{"compound": "NbIrP", "space_group": "Pnma", "method": "DFT (r2SCAN)", "Fermi-level density of states g(EF) in the presence of SOC [per eV per atom]": 0.34, "spin-orbit-corrected cohesive energy E_coh [eV/atom]": 6.20}
{"compound": "WMnRuAl", "space_group": "F-43m", "method": "DFT (r2SCAN)", "Fermi-level density of states g(EF) in the presence of SOC [per eV per atom]": 0.14, "spin-orbit-corrected cohesive energy E_coh [eV/atom]": 5.39}
{"compound": "TiCu₃Au₄", "space_group": "Pmma", "method": "DFT (r2SCAN)", "Fermi-level density of states g(EF) in the presence of SOC [per eV per atom]": 0.49}
{"compound": "HoNi₄Au", "space_group": "F-43m", "method": "DFT (r2SCAN)", "remark": "4f levels left out", "Fermi-level density of states g(EF) in the presence of SOC [per eV per atom]": 0.86}
{"compound": "Au₂InAlSe₄", "space_group": "I-4", "method": "r²SCAN+rVV10", "Fermi-level density of states g(EF) in the presence of SOC [per eV per atom]": 0.004}
{"compound": "HfMo₄", "space_group": "C2/m", "method": "DFT (r2SCAN)", "Fermi-level density of states g(EF) in the presence of SOC [per eV per atom]": 0.54}
{"compound": "Mg₃Rh₂AuIn₃", "space_group": "P-62m", "method": "DFT (r2SCAN)", "Fermi-level density of states g(EF) in the presence of SOC [per eV per atom]": 0.42}
{"compound": "Ca₂Au₄InAl₃", "space_group": "P-4m2", "method": "DFT (r2SCAN)", "Fermi-level density of states g(EF) in the presence of SOC [per eV per atom]": 0.38}
{"compound": "D022 VPt3", "space_group": "I4/mmm", "method": "DFT (r2SCAN)", "Fermi-level density of states g(EF) in the presence of SOC [per eV per atom]": 0.75, "spin-orbit-corrected cohesive energy E_coh [eV/atom]": 5.52}
{"compound": "YbPdTl", "space_group": "P-62m", "method": "DFT (r2SCAN)", "Fermi-level density of states g(EF) in the presence of SOC [per eV per atom]": 1.55}
{"compound": "V₂CoPt₂", "space_group": "C2/m", "method": "DFT (r2SCAN)", "Fermi-level density of states g(EF) in the presence of SOC [per eV per atom]": 0.68, "spin-orbit-corrected cohesive energy E_coh [eV/atom]": 5.26}
{"compound": "YZrSb₂", "space_group": "R-3m", "method": "r²SCAN+rVV10", "Fermi-level density of states g(EF) in the presence of SOC [per eV per atom]": 0.56}
{"compound": "Sr₂MnIr₄Ge₃", "space_group": "P-4m2", "method": "DFT (r2SCAN)", "Fermi-level density of states g(EF) in the presence of SOC [per eV per atom]": 0.39}
{"compound": "Er₃Ir₃Ga₈", "space_group": "Immm", "method": "DFT (r2SCAN)", "Fermi-level density of states g(EF) in the presence of SOC [per eV per atom]": 0.42}
{"compound": "Y₂Pt₂BiSb", "space_group": "Pm", "method": "DFT (r2SCAN)", "Fermi-level density of states g(EF) in the presence of SOC [per eV per atom]": 0.003}
{"compound": "B2 ZrIr", "method": "DFT (r2SCAN)", "Fermi-level density of states g(EF) in the presence of SOC [per eV per atom]": 0.91, "spin-orbit-corrected cohesive energy E_coh [eV/atom]": 6.82}